Computed values

formula	system	functional	remark	desorption energy of the gaseous reaction product [eV]
α-cristobalite SiO2(101) with 4.9 single Si-OH groups per nm²	etch step (*O)2(*S)SiF + HF(g) + HF(g) → (*O)(*S)SiF2 + *OH + HF(g) (HF breaking the Si-O back bond, with a second HF as the proton's relay; S in place of one of the site's O neighbours), surface area of 1.63 nm² per cell	r2SCAN+rVV10	not checked against measurements; a better way to the gas may need less	0.65